DFT results

1. InGaZnO4 [P2/m], Re on Ga's site, Ga and Zn ordered in rows, charge +4, atom: Zn with 4 O at 1.90 to 2.13 Å, 3.4 Å from the defect: PBEsol ΔSCF on r²SCAN geometries (remark: such values missed their lab check, which had only other elements) Zn 2p binding energy shift with respect to the pristine bulk 1.52 eV